Simulation summary

- Sr2RuGa [R3m, No. 160], +0.75% (0001) biaxial strain: GGA-PBEsol mean density of states in a window of roughly ±0.2 eV centred on E_F 0.838 states/eV per atom, average v_F 3.456 10⁵ m/s, strain energy per atom 1.304 meV/atom, direction-averaged in-plane stress σ_ip (positive for tension) 0.814 GPa
- SrCa4Mg [P4/mmm, No. 123]: HSE mean density of states in a window of roughly ±0.2 eV centred on E_F 0.804 states/eV per atom, isotropic shear modulus μ (Hill approximation) 9.80 GPa, VRH-averaged elastic modulus E 24.74 GPa, single-crystal elastic constant C11 29.87 GPa, single-crystal elastic constant C12 8.58 GPa, single-crystal elastic constant C13 15.12 GPa